Calculated properties

| Formula | Symmetry | Functional | Result |
|---|---|---|---|
| magnesium zinc cadmium oxide Mg2Zn2CdO5 | Cm | DFT (PBEsol) | calculated density 4.893 g/cc; average nearest-neighbor distance 1.990 Å; lattice constant a 10.92 Å; b 3.293 Å; c-axis length 8.106 Å; conventional unit cell angle β 120.0 ° |
| InAlS3 | R32 | DFT (PBE) | calculated density 3.927 g/cc; average nearest-neighbor distance 2.473 Å; lattice constant a 6.387 Å; c-axis length 17.09 Å; average distance between Al and its 6 nearest neighbours 2.459 Å |
| Bi3Sb3SeS2Te6 | Cm | PBE+D3(BJ) | calculated density 7.043 g/cc; average nearest-neighbor distance 2.975 Å; lattice constant a 7.293 Å; b 12.63 Å; c-axis length 10.03 Å; conventional unit cell angle β 104.0 ° |
| BaSrScNbO6 | P4/nmm | DFT (PBE) | calculated density 5.446 g/cc; average nearest-neighbor distance 2.167 Å; lattice constant a 5.810 Å; c-axis length 8.288 Å; average distance between Ba and its 12 nearest neighbours 2.917 Å; average distance between Sr and its 12 nearest neighbours 2.929 Å |
| Ga2TeSSe | Cc | DFT (PBEsol) | calculated density 4.933 g/cc; average nearest-neighbor distance 2.414 Å; lattice constant a 12.02 Å; b 6.591 Å; c-axis length 7.393 Å; conventional unit cell angle β 119.6 ° |
| MgMn6Al2GaAs3 | P-6m2 | DFT (PBE) | calculated density 6.213 g/cc; average nearest-neighbor distance 2.565 Å; lattice constant a 5.104 Å; c-axis length 8.322 Å; average distance between Ga and its 6 nearest neighbours 2.567 Å; average distance between Al and its 6 nearest neighbours 2.549 Å |
| GaAl4AsP4 | I-4 | DFT (PBEsol) | calculated density 2.997 g/cc; average nearest-neighbor distance 2.375 Å; lattice constant a 8.704 Å; c-axis length 5.506 Å; average distance between As and its 4 nearest neighbours 2.445 Å; average distance between P and its 4 nearest neighbours 2.369 Å |
| scandium aluminum bromide ScAlBr6 | R-3 | DFT (PBE) | calculated density 4.072 g/cc; average nearest-neighbor distance 2.556 Å; lattice constant a 6.625 Å; c-axis length 17.75 Å; average distance between Br and its 2 nearest neighbours 2.609 Å |
| D019 Mg3Al | - | DFT (PBEsol) | calculated density 2.018 g/cc; average nearest-neighbor distance 3.041 Å; lattice constant a 6.173 Å; c-axis length 4.980 Å; average distance between Mg and its 12 nearest neighbours 3.077 Å; average distance between Al and its 12 nearest neighbours 3.067 Å |
| BaSrTiSnO6 | F-43m | DFT (LDA) | calculated density 6.388 g/cc; average nearest-neighbor distance 2.128 Å; lattice constant a 7.973 Å; average distance between Ba and its 12 nearest neighbours 2.819 Å; average distance between Sr and its 12 nearest neighbours 2.819 Å |
| InGa3N3As | Cm | DFT (PBEsol) | calculated density 5.552 g/cc; average nearest-neighbor distance 1.997 Å; lattice constant a 12.98 Å; b 3.340 Å; c-axis length 6.713 Å; conventional unit cell angle β 115.0 ° |
| intermetallic CoNi2Fe | P4/mmm | DFT (PBE) | calculated density 8.686 g/cc; average nearest-neighbor distance 2.480 Å; lattice constant a 3.507 Å; c-axis length 3.608 Å; average distance between Ni and its 12 nearest neighbours 2.504 Å; average distance between Co and its 12 nearest neighbours 2.504 Å |
| indium gallium aluminum arsenide In5GaAl2As8 | Pm | DFT (PBEsol) | calculated density 5.167 g/cc; average nearest-neighbor distance 2.524 Å; lattice constant a 7.243 Å; b 4.183 Å; c-axis length 13.76 Å; conventional unit cell angle β 90.09 ° |
| Ca3Zn3B2N6 | I4mm | DFT (PBE) | calculated density 3.837 g/cc; average nearest-neighbor distance 1.784 Å; lattice constant a 4.842 Å; c-axis length 15.58 Å; avg. NN distance (Ca) 2.369 Å; avg. NN distance (Zn) 1.952 Å |
| L10 PdPt | P4/mmm | DFT (PBEsol) | calculated density 16.99 g/cc; average nearest-neighbor distance 2.752 Å; average distance between Pt and its 12 nearest neighbours 2.752 Å; average distance between Pd and its 12 nearest neighbours 2.752 Å |
| Sr2HfZrS2O4 | I4/m | DFT (LDA) | calculated density 5.833 g/cc; average nearest-neighbor distance 2.307 Å; lattice constant a 5.712 Å; c-axis length 9.998 Å; average distance between O and its 2 nearest neighbours 2.068 Å; average distance between S and its 2 nearest neighbours 2.500 Å |
| Al2Ga2AsPSb2 | Pm | DFT (PBE) | calculated density 4.322 g/cc; average nearest-neighbor distance 2.495 Å; lattice constant a 7.256 Å; b 4.189 Å; c-axis length 7.271 Å; conventional unit cell angle β 109.3 ° |
| Si6GeC5 | C2 | DFT (PBEsol) | calculated density 3.491 g/cc; average nearest-neighbor distance 1.841 Å; lattice constant a 4.524 Å; b 13.99 Å; c-axis length 4.529 Å; conventional unit cell angle β 91.54 ° |
| TaPO5 | C2/m | DFT (PBEsol) | calculated density 5.390 g/cc; average nearest-neighbor distance 1.593 Å; lattice constant a 8.811 Å; b 6.493 Å; c-axis length 6.476 Å; conventional unit cell angle β 103.9 ° |
| Co2Br5Cl | Amm2 | rev-vdW-DF2 | calculated density 4.665 g/cc; average nearest-neighbor distance 2.339 Å; lattice constant a 5.855 Å; b 10.87 Å; c-axis length 6.187 Å; average distance between Cl and its 2 nearest neighbours 2.252 Å |
| Li4La4Si5Ge | Cm | DFT (PBEsol) | calculated density 4.626 g/cc; average nearest-neighbor distance 2.692 Å; lattice constant a 18.67 Å; b 4.472 Å; c-axis length 6.848 Å; conventional unit cell angle β 90.00 ° |
| Ta3NbC4 | Pm-3m | DFT (r2SCAN) | calculated density 12.74 g/cc; average nearest-neighbor distance 2.233 Å; lattice constant a 4.467 Å; average distance between Ta and its 6 nearest neighbours 2.233 Å; average distance between Nb and its 6 nearest neighbours 2.233 Å |
| Mg2Sn5GeO8 | Pm | DFT (PBEsol) | calculated density 5.881 g/cc; average nearest-neighbor distance 2.072 Å; lattice constant a 4.346 Å; b 3.962 Å; c-axis length 13.96 Å; conventional unit cell angle β 98.20 ° |
| calcium gallium silicide CaGa3Si | I4mm | DFT (PBE) | calculated density 4.512 g/cc; average nearest-neighbor distance 2.672 Å; lattice constant a 4.513 Å; c-axis length 10.02 Å; average distance between Ga and its 5 nearest neighbours 2.673 Å; average distance between Si and its 5 nearest neighbours 2.547 Å |